r2SCAN meta-GGA run on BaPb3V2O8 (Amm2) finished: average distance from Pb to its 9 nearest neighbors = 2.727 Å